Simulation summary

We ran mBEEF on Lu2N [R-3m] and found that its density of states within about 0.2 eV of the Fermi level is 0.585 states/eV per atom and its mean Fermi velocity is 3.841 10⁵ m/s.
When L12 Pt3Ag (-1% [110] uniaxial strain) is calculated with r2SCAN meta-GGA, the density is 18.46 g/cm³, the mean distance to the nearest neighbour is 2.778 Å, the shortest distance from Ag to its first shell of neighbours is 2.778 Å, the longest distance from Ag to its first shell of neighbours is 2.809 Å and the mean transverse strain is 0.367 %.
When BaIr [R-3m] (external pressure of 8 GPa) is calculated with r²SCAN+D3(BJ), the density of states within about 0.2 eV of the Fermi level is 0.625 states/eV per atom, the mean Fermi velocity is 2.823 10⁵ m/s and the largest spin moment on one atom is 0.000 μB.
We ran DFT-LDA on NbWCr2 [Fm-3m] (remark: without LO-TO splitting) and found that its highest zone-center phonon frequency is 287 cm⁻¹.
We ran HSE06 hybrid DFT on In2GaAlP4 [Pm] (-1% [010] uniaxial strain) and found that its lattice constant a is 6.982 Å, its lattice constant b is 3.978 Å, its lattice constant c is 7.001 Å, its density is 4.083 g/cm³, its mean distance to the nearest neighbour is 2.409 Å and its shortest distance from Al to its first shell of neighbours is 2.355 Å.
We ran DFT (PBEsol) on Ga3AlPSb3 [Amm2] and found that its lowest optical phonon at the zone centre (negative if imaginary) is 41.91 cm⁻¹.
When Nb5VIn2 [I4/mmm] is calculated with PET-OMAD-S (machine-learned potential) (remark: without LO-TO splitting), the highest zone-center phonon frequency is 260 cm⁻¹.
We ran r2SCAN meta-GGA on Mg2ZnO3 [Cc] (under biaxial strain of -1.2% in the (001) plane) and found that its volume is 12 Å³ per atom.
When Li4AgNI2 [Immm] is calculated with DFT (PBEsol), the shear modulus (Hill average) is 14.08 GPa, the Young's modulus (Hill average) is 36.40 GPa, the Poisson's ratio (Hill average) is 0.293, the longitudinal speed of sound in a polycrystal is 3.431 km/s and the transverse speed of sound in a polycrystal is 1.857 km/s.
We ran HSE06 hybrid DFT on Ag2ZnIn [I-4m2] and found that its calculated band gap is 0.0 eV.
We ran rVV10 on V2STe3 [P-3m1] and found that its density of states within about 0.4 eV of the Fermi level is 0.599 states/eV per atom, its spin polarisation near the Fermi level is -3.83 %, its shear modulus (Hill average) is 18.34 GPa, its Young's modulus (Hill average) is 47.11 GPa, its elastic constant C11 is 101.0 GPa and its elastic constant C12 is 34.40 GPa.
When HfV3P2 [I4mm] ((110) biaxial strain, ε∥ = +1.5%, ε⊥ = 0) is calculated with DFT (PBEsol), the density of states within about 0.2 eV of the Fermi level is 0.836 states/eV per atom, the energy relative to the unstrained cell is 9.615 meV/atom and the mean in-plane stress, positive in tension is 7.165 GPa.
When Na2ZnSiS2Se2 [Fmm2] is calculated with DFT (PBEsol), the formation energy is -0.8 eV per atom.
We ran DFT (PBEsol) on TiNb2 [I4/mmm] (remark: doubtful: it relaxed to a cell whose proportions differ from the given one's by over 8%) and found that its density of states within about 0.4 eV of the Fermi level is 1.562 states/eV per atom.
We ran r2SCAN meta-GGA on KNaLi2S2 [P4mm] and found that its volume is 20 Å³ per atom.
We ran PET-OMAD-S+D3(BJ) (machine-learned potential) on Ba2La4SO7 [R3m] (+3% biaxial strain in the (0001) plane) and found that its lowest optical phonon at the zone centre (negative if imaginary) is 27.94 cm⁻¹.
We ran r2SCAN meta-GGA on BeCd2Zn3Te6 [P3m1] and found that its hole mass (harmonic mean over directions) is 0.336 m_e.
When Mg2TaN3 [Cmc21] is calculated with M08-SO, the calculated band gap is 6.8 eV.
When Sc3RhGa2 [P4/mmm] is calculated with DFT-LDA, the density of states within about 0.2 eV of the Fermi level is 0.496 states/eV per atom.
We ran AM05+U on EuMn2Sb2 [P3m1] and found that its density of states within about 0.2 eV of the Fermi level is 0.349 states/eV per atom, its spin polarisation near the Fermi level is 14.38 % and its largest spin moment on one atom is 6.765 μB.
We ran PET-MAD-S 1.6 (machine-learned potential) on NaCaBN2 [I-4m2] and found that its elastic constant C44 is 1.29 GPa and its Poisson's ratio (Hill average) is 0.424.
We ran DFT (PBEsol) on In2PAs [R3m] and found that its volume is 27 Å³ per atom.
We ran PET-OMAD-S (machine-learned potential) on AgCu5 [P4/mmm] (remark: without LO-TO splitting) and found that its highest zone-center phonon frequency is 246 cm⁻¹.
We ran DFT (PBEsol) on Fe5Al4Si [P4/mmm] (under biaxial strain of -1.5% in the (110) plane) and found that its net magnetic moment is 0.2 μB per atom.